| Formula | System | Functional | Bond length r(H–N) in the defect centre [Å] | d(H···N) from the defect H to the closest acceptor it faces [Å] |
|---|---|---|---|---|
| c-BN | H<sub>i</sub> center, charge +1, Cs symmetry | PBEsol at r2SCAN's lattice | 1.036 | 1.668 |
| hexagonal GaN | H<sub>i</sub>-Mn<sub>Ga</sub> pair, charge +1, Cs symmetry | RPBE at r2SCAN's lattice | 1.024 | 2.507 |